Calculated properties

Meep, on r2SCAN run on orthorhombic Ta2HfN (space group Immm) finished: WGP extinction ratio at 248 nm = 28.9 dB, pass-axis transmittance of the wire grid at 248 nm = 45 %
Meep, on r2SCAN run on monoclinic Nb2Bi3LaPbO11Te (space group C2/m) finished: WGP extinction ratio at 248 nm = 38.0 dB, pass-axis transmittance of the wire grid at 248 nm = 44 %
Meep, on r2SCAN with the gap of HSE06 run on orthorhombic Nb2ScO2N3 (space group Cmcm) finished: WGP extinction ratio at 248 nm = 50.0 dB, pass-axis transmittance of the wire grid at 248 nm = 42 %
Meep, on r2SCAN with the gap of HSE06 run on rhombohedral MoTiLi2O6 (space group R3), gap: HSE06, wavelength: 248, period: 100, width: 30, height: 150 finished: WGP extinction ratio at 248 nm = 41.6 dB, pass-axis transmittance of the wire grid at 248 nm = 36 %